Computed values

rVV10 gives TiSn3SSe7 (P3m1) a formation energy from the elements of -0.49 eV atom⁻¹.
MS1 gives Hf3TaNb2Au2 (#107) a formation energy from the elements of -0.30 eV atom⁻¹.
PBEsol+D3 predicts that Ga2AlNP2 (#156) has a formation energy from the elements of -0.43 eV atom⁻¹.
MACE-MPA-0 (machine-learned potential) gives Nb4Au3 (#191) a formation energy from the elements of 0.04 eV atom⁻¹.
SCAN+rVV10 gives ScZn3InO6 (#160) (remark: doubtful: it includes the strain energy of another functional's geometry) a formation energy from the elements of -2.18 eV atom⁻¹.
LDA gives SrMgC2O6 (#148) a formation energy from the elements of -2.50 eV atom⁻¹.
LAK gives ordered Ga2.5Al0.5NP2 (#156) (remark: doubtful: it includes the strain energy of another functional's geometry) a formation energy from the elements of -0.41 eV atom⁻¹.
optB86b-vdW predicts that Ga3BNSb3 (#38) (remark: doubtful: it includes the strain energy of another functional's geometry) has a formation energy from the elements of 0.11 eV atom⁻¹.
HSE06 gives W2GaC (#160) a formation energy from the elements of 0.10 eV atom⁻¹.
PBEsol gives Ta2NbV2 (#38) a formation energy from the elements of 0.04 eV atom⁻¹.
SevenNet-0 (machine-learned potential) predicts that TiMoAgAl (Pmmm) (remark: doubtful: it relaxed to a cell whose proportions differ from the given one's by over 8%) has a formation energy from the elements of -0.22 eV atom⁻¹.
GAM gives KBa2BiO5 (#71) (remark: doubtful: it includes the strain energy of another functional's geometry) a formation energy from the elements of -1.64 eV atom⁻¹.